DFT results

quartz-type GeO2, substitutional Mo on the Ge site by DFT-HSE06 → classical ΔE_b for nonradiative electron capture at charge +2 0.67 eV, vertical emission energy for radiative electron capture by the +2 state 1.77 eV